Computed values

InGaZnO4 (P2/m), interstitial O, Ga and Zn ordered in rows, charge -1, spin 1/2, about Cs symmetry, nucleus: O with 1 Ga at 1.92 Å, 2 Zn at 1.95 to 1.96 Å and 1 O at 2.08 Å, part of the defect and with the most spin by PBEsol on HSE06 geometries (remark: this charge is never the stable one; the state is in doubt) → isotropic ¹⁷O hyperfine coupling a -46.2 MHz, axial ¹⁷O hyperfine coupling b (A∥ = a + 2b) -70.2 MHz, quadrupole coupling eQVzz/h of ¹⁷O -5.57 MHz, net spin on the atom (in its Voronoi cell) 0.445 electrons
monoclinic hafnium dioxide, aluminum incorporated on the hafnium sublattice, charge +1, spin 1, about C1 symmetry, nucleus: O with 1 Al at 2.10 Å and 2 Hf at 2.25 to 2.36 Å, with the most spin by HSE (remark: a lower, rearranged state exists) → isotropic ¹⁷O hyperfine coupling a -27.1 MHz, axial ¹⁷O hyperfine coupling b (A∥ = a + 2b) -63.1 MHz, quadrupole coupling eQVzz/h of ¹⁷O -13.9 MHz, field-gradient asymmetry η 0.19, net spin on the atom (in its Voronoi cell) 0.898 electrons, net s spin on the atom (in its PAW sphere) 0.013 electrons
α-quartz silicon dioxide, fluorine interstitial neighboring nitrogen incorporated on the oxygen sublattice, charge +1, spin 1/2, about C1 symmetry, nucleus: O with 2 Si at 1.59 to 1.63 Å, 2.64 Å from the atom with the most spin by r2SCAN on HSE06 geometries (remark: in a test radical the isotropic part was over 25% off the all-electron value) → isotropic ¹⁷O hyperfine coupling a -4.85 MHz, axial ¹⁷O hyperfine coupling b (A∥ = a + 2b) -3.11 MHz
α-aluminium oxide, oxygen vacancy neighboring germanium incorporated on the aluminum sublattice, charge 0, spin 1/2, about C1 symmetry, nucleus: O with 4 Al at 1.85 to 1.97 Å, 3.91 Å from the atom with the most spin by DD-PBE0 on HSE06 geometries → isotropic ¹⁷O hyperfine coupling a -51.7 MHz, axial ¹⁷O hyperfine coupling b (A∥ = a + 2b) -5.30 MHz, quadrupole coupling eQVzz/h of ¹⁷O 2.62 MHz, net spin on the atom (in its Voronoi cell) 0.039 electrons
zinc(II) oxide (ZnO), silver incorporated on the zinc sublattice, charge 0, spin 1/2, about C3v symmetry, nucleus: O with 4 Zn at 1.97 Å, 4.96 Å from the atom with the most spin, mean of 3 alike by PBEsol on HSE06 geometries → isotropic ¹⁷O hyperfine coupling a -2.45 MHz, axial ¹⁷O hyperfine coupling b (A∥ = a + 2b) -2.42 MHz, quadrupole coupling eQVzz/h of ¹⁷O -0.18 MHz, net spin on the atom (in its Voronoi cell) 0.015 electrons
monoclinic zirconium oxide, native oxygen interstitial, charge -1, spin 1/2, about C1 symmetry, nucleus: O with 2 O at 2.04 to 2.32 Å and 3 Zr at 2.11 to 2.36 Å, part of the defect and with the most spin by PBEsol on HSE06 geometries (remark: this charge is never the stable one) → isotropic ¹⁷O hyperfine coupling a -36.5 MHz, axial ¹⁷O hyperfine coupling b (A∥ = a + 2b) -83.6 MHz, quadrupole coupling eQVzz/h of ¹⁷O -6.98 MHz, net spin on the atom (in its Voronoi cell) 0.530 electrons